DFT results

r2SCAN+D3(BJ)-ATM gives Sr3Ca5N4F4 (Cm) a ⟨ε∞⟩ of 4.106 and a polarization-averaged long-wavelength refractive index of 2.026. r2SCAN meta-GGA gives Cs3RbPb4Br12 (Pm, No. 6) a ⟨ε∞⟩ of 3.649 and a polarization-averaged long-wavelength refractive index of 1.910. AK13 gives Sr4Y3Sc5O16 (Pm, No. 6) a ⟨ε∞⟩ of 4.001 and a polarization-averaged long-wavelength refractive index of 2.000. GGA-PBEsol predicts that CsCuClI (Cmcm) has a ⟨ε∞⟩ of 4.158 and a polarization-averaged long-wavelength refractive index of 2.039. GGA-PBEsol gives LiNbPtCd (F-43m, No. 216) (remark: doubtful) a ⟨ε∞⟩ of 27.86 and a polarization-averaged long-wavelength refractive index of 5.279. r2SCAN+D3(BJ) gives Ba2SrNb2O8 (R-3m) (on the lattice of Ba2SrV2O8) a ⟨ε∞⟩ of 3.729, a polarization-averaged long-wavelength refractive index of 1.931 and an optical anisotropy Δn (ne − no) of 0.044. DFT-LDA gives CsRbCaCl2Br2 (I4mm, No. 107) a ⟨ε∞⟩ of 2.762, a polarization-averaged long-wavelength refractive index of 1.662 and an optical anisotropy Δn (ne − no) of 0.013. GGA-PBEsol gives Ca3SrNb2O9 (P-3m1, No. 164) a ⟨ε∞⟩ of 4.016, a polarization-averaged long-wavelength refractive index of 2.004 and an optical anisotropy Δn (ne − no) of -0.187.